Computed values

monoclinic ordered AlP0.25As0.75 (space group Pm, monoclinic) by PBEsol => bulk modulus B0 76 GPa
orthorhombic ordered ZnSe0.25Te0.75 (space group Amm2, orthorhombic) by MACE-MPA-0 (machine-learned potential) => bulk modulus B0 47 GPa
CsLiBrCl (space group P4/nmm) by PBE => bulk modulus B0 16 GPa
monoclinic N2Nb3P2Ta (space group Pm, monoclinic) by PET-OMat-S (machine-learned potential) => bulk modulus B0 210 GPa